Relaxed structures from a DFT study of the reaction O-H* + AlH3(NMe3) → O-AlH2(NMe3)* + H2 (first ligand exchange) on hydroxylated α-Al2O3(0001), with 15.3 bridging OH per nm²

They can include metastable forms, forms that only their symmetry keeps from distorting, and reference structures, such as a clean host or a free molecule. Many lattices were held, and may come from another functional. Learned potentials proposed many of the starting structures, and made any amorphous part.

A slab (50 Al, 3 C, 33 H, 1 N and 84 O atoms), relaxed in r2SCAN+rVV10 with the first 35 atoms held:
171
Lattice="12.5758 0 0 -6.2879 10.891 0 0 0 25" pbc="T T F"
Al 0.001 0 6
Al 8.085 1.556 6
Al 3.594 3.112 6
Al -0.897 4.668 6
Al 7.187 6.224 6
Al 2.696 7.78 6
Al -1.796 9.335 6
O 11.002 0.59 6.137
O 1.299 1.069 6.137
O 3.871 1.453 6.137
O 6.511 2.146 6.137
O 9.383 2.625 6.137
O -0.621 3.009 6.137
O 2.019 3.702 6.137
O 4.892 4.181 6.137
O 7.464 4.565 6.137
O -2.472 5.258 6.137
O 0.401 5.737 6.137
O 2.972 6.121 6.137
O 5.612 6.814 6.137
O -4.091 7.293 6.137
O -1.519 7.677 6.137
O 1.121 8.369 6.137
O 3.994 8.848 6.137
O 6.565 9.233 6.137
O -3.37 9.925 6.137
O -0.498 10.404 6.137
O 2.074 10.789 6.137
Al 5.391 1.038 7.002
Al 0.899 2.594 7.002
Al 8.984 4.149 7.002
Al 4.492 5.705 7.002
Al 0.001 7.261 7.002
Al -4.491 8.817 7.002
Al 3.594 10.373 7.002
Al 2.695 0.518 7.279
Al 10.78 2.074 7.28
Al 6.291 3.631 7.277
Al 1.797 5.188 7.277
Al -2.695 6.743 7.278
Al 5.39 8.299 7.28
Al 0.9 9.854 7.278
O 4.277 0.068 8.277
O 6.788 0.559 8.275
O 9.6 0.931 8.276
O -0.213 1.622 8.279
O 2.296 2.119 8.279
O 5.109 2.489 8.277
O 7.87 3.177 8.277
O 10.38 3.67 8.273
O 0.618 4.043 8.279
O 3.378 4.733 8.277
O 5.888 5.224 8.276
O 8.699 5.599 8.275
O -1.116 6.291 8.274
O 1.398 6.783 8.275
O 4.206 7.152 8.28
O 6.971 7.847 8.277
O -3.094 8.34 8.275
O -0.284 8.712 8.276
O 2.48 9.401 8.278
O 4.992 9.892 8.278
O -4.773 10.268 8.278
Al 3.599 3.112 9.138
Al -0.901 4.666 9.146
Al 7.187 6.223 9.148
Al -1.797 9.336 9.149
Al 8.09 1.553 9.15
Al 2.693 7.779 9.154
Al -6.286 10.89 9.154
Al 5.393 1.036 9.605
Al 0.897 2.594 9.609
Al 8.979 4.148 9.607
Al 4.491 5.71 9.604
Al -0.006 7.268 9.6
Al -4.494 8.818 9.608
Al 3.594 10.367 9.61
O 3.863 1.674 10.447
O 0.199 5.631 10.442
O 8.363 0.12 10.459
O 11.19 0.476 10.464
O 1.116 0.968 10.467
O 6.7 2.033 10.46
O 9.199 2.518 10.46
O -0.623 3.233 10.455
O 2.215 3.601 10.48
O 4.699 4.081 10.474
O 7.461 4.787 10.459
O -2.29 5.142 10.461
O 2.96 6.322 10.462
O 5.805 6.702 10.453
O 8.302 7.186 10.458
O -1.521 7.902 10.457
O 1.308 8.255 10.458
O 3.805 8.731 10.464
O 6.566 9.458 10.462
O -3.185 9.814 10.463
O -0.683 10.298 10.459
Al 2.696 0.513 11.391
Al 10.784 2.071 11.383
Al 6.301 3.625 11.394
Al 1.757 5.195 11.353
Al -2.693 6.739 11.38
Al 5.395 8.296 11.396
Al 0.905 9.849 11.381
Al 12.555 0.017 11.726
Al 8.067 1.575 11.718
Al 3.591 3.101 11.691
Al -0.92 4.684 11.717
Al 7.17 6.244 11.711
Al 2.68 7.794 11.731
Al -1.817 9.355 11.714
O 5.128 2.643 12.534
O 0.638 4.223 12.54
H 4.016 5.27 12.533
O 4.227 7.329 12.524
O 6.943 0.439 12.603
H 4.823 0.603 12.643
O 9.608 1.102 12.563
O -0.419 1.545 12.622
O 2.459 2.015 12.608
H 0.335 2.162 12.641
O 7.668 3.098 12.621
O -2.036 3.552 12.608
H 8.42 3.717 12.648
O 6.026 5.117 12.584
O 8.708 5.763 12.557
O -1.32 6.211 12.614
O 1.538 6.655 12.557
H -0.571 6.832 12.621
O 6.77 7.76 12.621
O -2.94 8.22 12.602
H 7.524 8.375 12.65
O -0.277 8.878 12.564
O 2.266 9.315 12.624
O 5.135 9.781 12.594
O -4.763 10.441 12.566
O -2.217 10.876 12.618
O 3.263 4.659 12.708
H 3.034 9.914 12.655
H 7.346 0.151 13.427
H -1.627 3.265 13.43
H -2.54 7.932 13.427
H 5.452 9.462 13.442
H 9.772 1.369 13.468
H 2.85 1.779 13.456
H 5.203 2.827 13.475
H 0.819 4.462 13.464
H 6.335 4.865 13.458
H 8.87 6.018 13.466
H 1.652 6.432 13.487
H 4.411 7.169 13.455
H -0.12 9.164 13.464
H -4.595 10.693 13.475
Al 3.228 4.662 14.691
H 1.619 4.937 14.787
H 4.177 5.971 14.83
H 3.869 3.18 14.862
H 1.317 3.649 16.943
N 3.145 4.672 16.904
H 2.758 2.614 16.992
H 4.942 3.604 17.04
H 1.552 6.031 16.965
H 3.167 6.765 16.988
H 5.113 5.371 17.063
C 2.321 3.546 17.357
C 4.511 4.533 17.418
C 2.563 5.937 17.364
H 2.261 3.516 18.454
H 4.519 4.517 18.518
H 2.528 5.979 18.462

A slab (50 Al, 3 C, 33 H, 1 N and 84 O atoms), relaxed in r2SCAN+rVV10 with the first 35 atoms held:
171
Lattice="12.5758 0 0 -6.2879 10.891 0 0 0 25" pbc="T T F"
Al 0.001 0 6
Al 8.085 1.556 6
Al 3.594 3.112 6
Al -0.897 4.668 6
Al 7.187 6.224 6
Al 2.696 7.78 6
Al -1.796 9.335 6
O 11.002 0.59 6.137
O 1.299 1.069 6.137
O 3.871 1.453 6.137
O 6.511 2.146 6.137
O 9.383 2.625 6.137
O -0.621 3.009 6.137
O 2.019 3.702 6.137
O 4.892 4.181 6.137
O 7.464 4.565 6.137
O -2.472 5.258 6.137
O 0.401 5.737 6.137
O 2.972 6.121 6.137
O 5.612 6.814 6.137
O -4.091 7.293 6.137
O -1.519 7.677 6.137
O 1.121 8.369 6.137
O 3.994 8.848 6.137
O 6.565 9.233 6.137
O -3.37 9.925 6.137
O -0.498 10.404 6.137
O 2.074 10.789 6.137
Al 5.391 1.038 7.002
Al 0.899 2.594 7.002
Al 8.984 4.149 7.002
Al 4.492 5.705 7.002
Al 0.001 7.261 7.002
Al -4.491 8.817 7.002
Al 3.594 10.373 7.002
Al 2.695 0.518 7.279
Al 10.78 2.074 7.279
Al 6.29 3.631 7.277
Al 1.797 5.187 7.277
Al -2.694 6.743 7.277
Al 5.39 8.299 7.28
Al 0.9 9.854 7.278
O 4.277 0.068 8.277
O 6.788 0.559 8.276
O 9.6 0.931 8.277
O -0.213 1.622 8.279
O 2.296 2.119 8.279
O 5.11 2.489 8.278
O 7.87 3.177 8.278
O 10.381 3.67 8.274
O 0.619 4.043 8.28
O 3.378 4.733 8.278
O 5.888 5.224 8.276
O 8.699 5.599 8.276
O -1.116 6.291 8.274
O 1.398 6.782 8.275
O 4.206 7.153 8.28
O 6.971 7.847 8.277
O -3.093 8.339 8.275
O -0.283 8.712 8.276
O 2.48 9.401 8.278
O 4.992 9.893 8.278
O -4.774 10.269 8.278
Al 3.599 3.112 9.14
Al -0.901 4.666 9.146
Al 7.187 6.223 9.148
Al -1.797 9.335 9.149
Al 8.09 1.553 9.15
Al 2.693 7.779 9.154
Al -6.286 10.89 9.154
Al 5.393 1.036 9.606
Al 0.897 2.595 9.61
Al 8.979 4.149 9.607
Al 4.492 5.71 9.604
Al -0.005 7.268 9.601
Al -4.494 8.818 9.608
Al 3.594 10.368 9.61
O 3.863 1.674 10.447
O 0.198 5.631 10.442
O 8.363 0.12 10.459
O 11.19 0.476 10.464
O 1.115 0.968 10.467
O 6.699 2.033 10.461
O 9.199 2.518 10.461
O -0.623 3.232 10.456
O 2.215 3.602 10.481
O 4.699 4.08 10.475
O 7.461 4.787 10.459
O -2.29 5.142 10.462
O 2.961 6.323 10.464
O 5.805 6.702 10.453
O 8.301 7.186 10.459
O -1.52 7.902 10.458
O 1.308 8.255 10.459
O 3.805 8.732 10.463
O 6.566 9.458 10.461
O -3.185 9.813 10.463
O -0.682 10.298 10.46
Al 2.696 0.514 11.391
Al 10.783 2.071 11.383
Al 6.301 3.625 11.395
Al 1.758 5.195 11.356
Al -2.693 6.739 11.38
Al 5.395 8.296 11.393
Al 0.905 9.849 11.382
Al 12.555 0.018 11.726
Al 8.067 1.575 11.718
Al 3.59 3.102 11.694
Al -0.921 4.684 11.717
Al 7.17 6.244 11.712
Al 2.68 7.794 11.731
Al -1.817 9.355 11.715
O 5.127 2.644 12.535
O 0.637 4.224 12.543
H 4.015 5.274 12.539
O 4.228 7.326 12.524
O 6.943 0.44 12.603
H 4.822 0.604 12.642
O 9.608 1.101 12.563
O -0.419 1.544 12.624
O 2.458 2.014 12.607
H 0.334 2.162 12.641
O 7.668 3.098 12.623
O -2.036 3.552 12.609
H 8.419 3.716 12.648
O 6.026 5.117 12.583
O 8.708 5.764 12.559
O -1.32 6.211 12.614
O 1.539 6.656 12.558
H -0.571 6.833 12.62
O 6.769 7.761 12.621
O -2.941 8.22 12.602
H 7.523 8.376 12.649
O -0.277 8.879 12.566
O 2.267 9.315 12.625
O 5.135 9.781 12.594
O -4.763 10.439 12.565
O -2.218 10.877 12.619
O 3.262 4.659 12.711
H 3.033 9.917 12.654
H 7.346 0.155 13.428
H -1.627 3.263 13.43
H -2.539 7.93 13.426
H 5.46 9.462 13.44
H 9.774 1.367 13.468
H 2.846 1.78 13.457
H 5.202 2.822 13.477
H 0.816 4.465 13.467
H 6.333 4.865 13.458
H 8.87 6.022 13.466
H 1.653 6.435 13.488
H 4.419 7.193 13.457
H -0.122 9.171 13.465
H -4.593 10.691 13.473
Al 3.225 4.654 14.696
H 1.62 4.95 14.794
H 4.197 5.944 14.84
H 3.842 3.161 14.86
H 1.284 3.705 16.949
N 3.146 4.661 16.909
H 2.688 2.619 16.993
H 4.899 3.524 17.047
H 1.609 6.086 16.961
H 3.252 6.75 17.014
H 5.139 5.282 17.051
C 2.285 3.565 17.361
C 4.507 4.472 17.418
C 2.61 5.945 17.373
H 2.226 3.534 18.458
H 4.521 4.466 18.518
H 2.561 5.979 18.472

A slab (50 Al, 3 C, 33 H, 1 N and 84 O atoms), relaxed in r2SCAN+rVV10 with the first 35 atoms held:
171
Lattice="12.5758 0 0 -6.2879 10.891 0 0 0 25" pbc="T T F"
Al 0.001 0 6
Al 8.085 1.556 6
Al 3.594 3.112 6
Al -0.897 4.668 6
Al 7.187 6.224 6
Al 2.696 7.78 6
Al -1.796 9.335 6
O 11.002 0.59 6.137
O 1.299 1.069 6.137
O 3.871 1.453 6.137
O 6.511 2.146 6.137
O 9.383 2.625 6.137
O -0.621 3.009 6.137
O 2.019 3.702 6.137
O 4.892 4.181 6.137
O 7.464 4.565 6.137
O -2.472 5.258 6.137
O 0.401 5.737 6.137
O 2.972 6.121 6.137
O 5.612 6.814 6.137
O -4.091 7.293 6.137
O -1.519 7.677 6.137
O 1.121 8.369 6.137
O 3.994 8.848 6.137
O 6.565 9.233 6.137
O -3.37 9.925 6.137
O -0.498 10.404 6.137
O 2.074 10.789 6.137
Al 5.391 1.038 7.002
Al 0.899 2.594 7.002
Al 8.984 4.149 7.002
Al 4.492 5.705 7.002
Al 0.001 7.261 7.002
Al -4.491 8.817 7.002
Al 3.594 10.373 7.002
Al 2.695 0.519 7.278
Al 10.78 2.076 7.28
Al 6.289 3.631 7.278
Al 1.797 5.186 7.279
Al -2.694 6.742 7.279
Al 5.392 8.298 7.278
Al 0.898 9.855 7.277
O 4.273 0.067 8.274
O 6.788 0.559 8.275
O 9.595 0.929 8.279
O -0.215 1.623 8.276
O 2.296 2.116 8.275
O 5.106 2.488 8.276
O 7.87 3.178 8.278
O 10.381 3.669 8.279
O 0.616 4.045 8.278
O 3.378 4.735 8.277
O 5.89 5.226 8.276
O 8.702 5.598 8.277
O -1.112 6.289 8.279
O 1.397 6.786 8.279
O 4.211 7.157 8.277
O 6.972 7.845 8.278
O -3.094 8.337 8.274
O -0.28 8.711 8.279
O 2.48 9.4 8.277
O 4.989 9.892 8.276
O -4.775 10.266 8.276
Al 0.001 -0.001 9.147
Al 3.593 3.112 9.149
Al 2.7 7.78 9.139
Al -1.8 9.334 9.145
Al 8.083 1.556 9.154
Al -0.896 4.666 9.154
Al 7.191 6.22 9.15
Al 5.385 1.044 9.601
Al 0.896 2.594 9.608
Al 8.983 4.145 9.61
Al 4.493 5.703 9.606
Al -0.001 7.262 9.61
Al -4.495 8.815 9.607
Al 3.594 10.377 9.605
O 2.964 6.341 10.446
O -0.699 10.298 10.442
O 8.352 0.1 10.464
O 11.195 0.48 10.451
O 1.115 0.962 10.458
O 3.869 1.678 10.457
O 6.698 2.032 10.459
O 9.195 2.508 10.464
O -0.62 3.235 10.462
O 2.205 3.589 10.463
O 4.707 4.075 10.461
O 7.465 4.787 10.46
O -2.285 5.144 10.465
O 0.216 5.634 10.467
O 5.801 6.7 10.461
O 8.301 7.186 10.461
O -1.52 7.9 10.457
O 1.315 8.271 10.479
O 3.8 8.747 10.474
O 6.563 9.454 10.459
O -3.188 9.809 10.462
Al 2.696 0.515 11.38
Al 10.785 2.073 11.392
Al 6.294 3.626 11.383
Al 1.797 5.18 11.393
Al -2.691 6.739 11.384
Al 5.403 8.292 11.395
Al 0.86 9.863 11.355
Al 12.56 0.02 11.71
Al 8.07 1.57 11.731
Al 3.573 3.131 11.714
Al -0.919 4.686 11.726
Al 7.168 6.243 11.718
Al 2.69 7.768 11.692
Al -1.819 9.351 11.716
O 9.618 1.102 12.527
O 4.228 7.309 12.533
O -0.262 8.894 12.547
H 3.118 9.931 12.546
O 6.929 0.432 12.557
H 4.819 0.609 12.621
O -0.418 1.536 12.622
O 2.449 1.996 12.602
O 5.112 2.655 12.566
O 7.657 3.091 12.625
O -2.05 3.557 12.594
O 0.625 4.215 12.566
O 3.171 4.651 12.618
O 6.046 5.107 12.606
H 3.921 5.271 12.643
O 8.709 5.77 12.565
O -1.317 6.212 12.625
O 1.554 6.68 12.598
H -0.562 6.828 12.641
O 6.767 7.765 12.623
O -2.933 8.22 12.61
O 5.122 9.787 12.574
O -4.768 10.431 12.559
O -2.218 10.878 12.614
H 0.336 2.152 12.651
H 8.423 3.692 12.655
H 7.515 8.387 12.651
O 2.361 9.32 12.711
H 2.851 1.706 13.426
H -1.721 3.242 13.439
H 6.456 4.818 13.426
H -2.518 7.933 13.429
H 7.049 0.205 13.486
H 9.822 0.98 13.457
H 5.267 2.946 13.465
H 0.8 4.475 13.471
H 8.871 6.044 13.468
H 1.922 6.475 13.465
H 4.318 7.465 13.477
H -0.094 9.155 13.466
H 5.396 9.554 13.465
H -4.608 10.688 13.467
Al 2.317 9.294 14.696
H 0.731 9.686 14.795
H 3.38 10.51 14.841
H 2.821 7.757 14.85
N 2.251 9.303 16.907
H 8.797 0.488 16.995
H 1.64 7.302 17.001
H 3.916 8.04 17.032
H 0.321 8.491 16.974
H 4.286 9.776 17.029
H 0.821 10.833 16.978
C 1.314 8.275 17.373
C 3.599 9.016 17.405
C 1.817 10.625 17.373
H 1.267 8.25 18.471
H 3.624 9.012 18.504
H 1.791 10.668 18.471

A slab (50 Al, 3 C, 33 H, 1 N and 84 O atoms), relaxed in r2SCAN+rVV10 with the first 35 atoms held:
171
Lattice="12.5758 0 0 -6.2879 10.891 0 0 0 25" pbc="T T F"
Al 0.001 0 6
Al 8.085 1.556 6
Al 3.594 3.112 6
Al -0.897 4.668 6
Al 7.187 6.224 6
Al 2.696 7.78 6
Al -1.796 9.335 6
O 11.002 0.59 6.137
O 1.299 1.069 6.137
O 3.871 1.453 6.137
O 6.511 2.146 6.137
O 9.383 2.625 6.137
O -0.621 3.009 6.137
O 2.019 3.702 6.137
O 4.892 4.181 6.137
O 7.464 4.565 6.137
O -2.472 5.258 6.137
O 0.401 5.737 6.137
O 2.972 6.121 6.137
O 5.612 6.814 6.137
O -4.091 7.293 6.137
O -1.519 7.677 6.137
O 1.121 8.369 6.137
O 3.994 8.848 6.137
O 6.565 9.233 6.137
O -3.37 9.925 6.137
O -0.498 10.404 6.137
O 2.074 10.789 6.137
Al 5.391 1.038 7.002
Al 0.899 2.594 7.002
Al 8.984 4.149 7.002
Al 4.492 5.705 7.002
Al 0.001 7.261 7.002
Al -4.491 8.817 7.002
Al 3.594 10.373 7.002
Al 2.696 0.52 7.279
Al 10.781 2.075 7.279
Al 6.288 3.631 7.279
Al 1.797 5.186 7.278
Al -2.695 6.741 7.278
Al 5.392 8.299 7.278
Al 0.899 9.856 7.277
O 4.279 0.065 8.281
O 6.788 0.557 8.278
O 9.601 0.933 8.276
O -0.213 1.625 8.279
O 2.298 2.116 8.274
O 5.108 2.486 8.277
O 7.869 3.177 8.279
O 10.38 3.67 8.275
O 0.615 4.049 8.28
O 3.376 4.736 8.28
O 5.887 5.227 8.273
O 8.699 5.599 8.277
O -1.113 6.289 8.28
O 1.396 6.783 8.274
O 4.206 7.153 8.276
O 6.971 7.847 8.276
O -3.093 8.337 8.276
O -0.283 8.71 8.28
O 2.479 9.403 8.276
O 4.995 9.898 8.274
O -4.771 10.268 8.276
Al 7.183 6.222 9.148
Al 2.694 7.78 9.137
Al -1.799 9.333 9.15
Al 0.008 0.002 9.153
Al 8.088 1.556 9.151
Al 3.596 3.109 9.151
Al -0.901 4.665 9.153
Al 5.389 1.036 9.609
Al 0.897 2.594 9.609
Al 8.977 4.149 9.608
Al 4.486 5.706 9.609
Al -0.005 7.264 9.599
Al -4.492 8.819 9.606
Al 3.603 10.38 9.602
O 3.826 8.743 10.441
O 8.369 0.126 10.451
O 11.194 0.484 10.463
O 1.12 0.965 10.462
O 3.874 1.677 10.462
O 6.696 2.028 10.468
O 9.196 2.521 10.465
O -0.619 3.241 10.459
O 2.204 3.589 10.458
O 4.705 4.075 10.458
O 7.455 4.786 10.456
O -2.286 5.143 10.461
O 0.212 5.656 10.482
O 2.952 6.347 10.465
O 5.798 6.704 10.455
O 8.291 7.184 10.454
O -1.526 7.891 10.465
O 1.313 8.255 10.464
O 6.573 9.463 10.459
O -3.178 9.812 10.461
O -0.676 10.287 10.468
Al 2.708 0.518 11.39
Al 10.784 2.078 11.388
Al 6.286 3.626 11.387
Al 1.792 5.173 11.388
Al -2.724 6.727 11.374
Al 5.415 8.307 11.395
Al 0.922 9.86 11.364
Al -0.012 0.028 11.723
Al 8.063 1.574 11.723
Al 3.569 3.147 11.72
Al -0.914 4.691 11.727
Al 7.144 6.241 11.716
Al 2.748 7.815 11.687
Al -1.808 9.342 11.714
O 8.676 5.751 12.547
O 4.251 7.324 12.519
O 6.935 0.42 12.593
O 9.605 1.1 12.563
O -0.416 1.551 12.622
O 2.452 2.003 12.598
O 5.105 2.661 12.568
O 7.653 3.091 12.627
O -2.04 3.552 12.606
H 8.404 3.712 12.647
O 0.626 4.27 12.566
O 3.158 4.688 12.594
O 6.022 5.108 12.597
H 3.909 5.305 12.633
H 0.784 7.339 12.555
O 6.78 7.772 12.615
O -2.954 8.224 12.587
H 7.543 8.376 12.629
O -0.247 8.804 12.552
O 2.292 9.326 12.585
O 5.143 9.789 12.591
H 3.037 9.951 12.639
O -4.757 10.443 12.564
O -2.201 10.859 12.625
H 4.838 0.586 12.653
H 0.334 2.172 12.653
O -1.417 6.172 12.653
O 1.571 6.77 12.712
H -0.815 6.904 12.813
H 7.302 0.125 13.432
H 2.822 1.748 13.447
H -1.633 3.283 13.436
H 6.395 4.849 13.444
H 5.47 9.479 13.44
H 9.774 1.358 13.47
H 5.272 2.93 13.472
H 0.809 4.556 13.484
H 8.891 5.961 13.456
H 4.263 7.399 13.482
H -2.669 7.985 13.471
H -0.054 8.95 13.491
H -4.598 10.7 13.473
Al 1.672 6.723 14.715
H 1.113 5.205 14.858
H 3.25 7.057 14.859
H 0.562 7.916 14.856
N 1.669 6.711 16.929
H 2.262 4.706 17
H -0.004 5.456 17.011
H 3.59 5.882 16.997
H -0.365 7.192 17.02
H 3.103 8.232 17.015
H 1.418 8.785 17.042
C 2.593 5.671 17.389
C 0.312 6.426 17.401
C 2.107 8.024 17.41
H 2.63 5.63 18.487
H 0.268 6.411 18.5
H 2.135 8.055 18.509

A slab (50 Al, 3 C, 33 H, 1 N and 84 O atoms), relaxed in r2SCAN+rVV10 with the first 35 atoms held:
171
Lattice="12.5758 0 0 -6.2879 10.891 0 0 0 25" pbc="T T F"
Al 0.001 0 6
Al 8.085 1.556 6
Al 3.594 3.112 6
Al -0.897 4.668 6
Al 7.187 6.224 6
Al 2.696 7.78 6
Al -1.796 9.335 6
O 11.002 0.59 6.137
O 1.299 1.069 6.137
O 3.871 1.453 6.137
O 6.511 2.146 6.137
O 9.383 2.625 6.137
O -0.621 3.009 6.137
O 2.019 3.702 6.137
O 4.892 4.181 6.137
O 7.464 4.565 6.137
O -2.472 5.258 6.137
O 0.401 5.737 6.137
O 2.972 6.121 6.137
O 5.612 6.814 6.137
O -4.091 7.293 6.137
O -1.519 7.677 6.137
O 1.121 8.369 6.137
O 3.994 8.848 6.137
O 6.565 9.233 6.137
O -3.37 9.925 6.137
O -0.498 10.404 6.137
O 2.074 10.788 6.137
Al 5.39 1.038 7.002
Al 0.899 2.594 7.002
Al 8.984 4.149 7.002
Al 4.492 5.705 7.002
Al 0.001 7.261 7.002
Al -4.49 8.817 7.002
Al 3.594 10.373 7.002
Al 2.696 0.518 7.28
Al 10.782 2.075 7.278
Al 6.288 3.632 7.277
Al 1.797 5.187 7.278
Al -2.694 6.743 7.28
Al 5.391 8.299 7.279
Al 0.898 9.853 7.279
O 4.278 0.066 8.28
O 6.787 0.563 8.28
O 9.601 0.934 8.278
O -0.214 1.621 8.278
O 2.296 2.114 8.275
O 5.11 2.487 8.28
O 7.87 3.177 8.277
O 10.38 3.668 8.276
O 0.615 4.043 8.276
O 3.374 4.735 8.274
O 5.889 5.227 8.275
O 8.697 5.597 8.28
O -1.113 6.291 8.277
O 1.398 6.784 8.276
O 4.208 7.156 8.276
O 6.972 7.845 8.279
O -3.093 8.337 8.279
O -0.282 8.713 8.278
O 2.48 9.403 8.278
O 4.992 9.894 8.276
O -4.772 10.266 8.277
Al 8.09 1.556 9.139
Al 3.591 3.111 9.146
Al -0.897 4.667 9.148
Al 2.694 7.78 9.15
Al -6.283 10.888 9.15
Al 7.184 6.223 9.154
Al -1.794 9.334 9.155
Al 5.389 1.038 9.61
Al 0.895 2.592 9.608
Al 8.983 4.154 9.604
Al 4.486 5.713 9.601
Al -0.002 7.262 9.608
Al -4.49 8.812 9.611
Al 3.595 10.372 9.606
O 8.354 0.118 10.447
O 4.689 4.075 10.441
O 11.191 0.477 10.461
O 1.115 0.963 10.462
O 3.869 1.677 10.458
O 6.705 2.048 10.479
O 9.19 2.524 10.474
O -0.623 3.231 10.46
O 2.201 3.586 10.463
O 7.454 4.768 10.463
O -2.279 5.148 10.452
O 0.217 5.63 10.459
O 2.97 6.346 10.458
O 5.8 6.7 10.458
O 8.296 7.176 10.465
O -1.517 7.902 10.464
O 1.306 8.257 10.464
O 3.808 8.743 10.461
O 6.568 9.455 10.459
O -3.183 9.811 10.466
O -0.682 10.301 10.467
Al 2.699 0.515 11.384
Al 10.793 2.069 11.395
Al 6.249 3.641 11.353
Al 1.798 5.183 11.382
Al -2.689 6.74 11.394
Al 5.396 8.294 11.381
Al 0.899 9.848 11.395
Al 12.558 0.019 11.718
Al 8.08 1.546 11.692
Al 3.57 3.128 11.716
Al -0.914 4.688 11.711
Al 7.171 6.238 11.732
Al 2.674 7.799 11.715
Al -1.817 9.352 11.727
O 9.617 1.087 12.535
O 5.128 2.671 12.547
H 8.511 3.71 12.542
O 8.719 5.769 12.527
O 6.943 0.459 12.598
H 4.828 0.604 12.639
O -0.419 1.541 12.623
O 2.458 1.996 12.612
O 10.513 3.564 12.575
O 0.622 4.207 12.561
O 3.172 4.655 12.615
O 6.029 5.099 12.555
H 3.921 5.277 12.621
O -1.317 6.204 12.623
O 1.551 6.664 12.604
O 4.214 7.323 12.566
O 6.759 7.759 12.625
O -2.95 8.224 12.594
O -0.274 8.885 12.57
O 2.273 9.319 12.619
O 5.149 9.774 12.606
H 3.023 9.939 12.643
O -4.765 10.437 12.566
O -2.215 10.88 12.625
H 0.329 2.163 12.652
O 7.753 3.101 12.71
H -0.564 6.821 12.653
H 7.526 8.359 12.653
H 2.875 1.706 13.429
H 1.956 6.375 13.427
H -2.626 7.909 13.442
H 5.563 9.483 13.424
H 7.311 0.256 13.466
H 9.711 1.246 13.477
H 5.294 2.94 13.465
H -1.784 3.329 13.464
H 0.78 4.471 13.468
H 6.143 4.868 13.484
H 8.924 5.643 13.458
H 4.368 7.62 13.464
H -0.104 9.151 13.475
H -4.604 10.716 13.468
Al 7.701 3.087 14.692
H 6.121 3.507 14.771
H 8.779 4.289 14.85
H 8.188 1.546 14.856
H 6.907 1.112 16.941
H 5.621 2.335 16.88
N 7.571 3.098 16.895
H 6.176 4.662 16.922
H 7.874 5.166 17.004
H 9.197 1.791 17.079
H 9.612 3.517 17.095
C 6.593 2.089 17.312
C 8.892 2.774 17.443
C 7.151 4.427 17.352
H 6.505 2.053 18.408
H 7.087 4.466 18.449
H 8.874 2.767 18.542
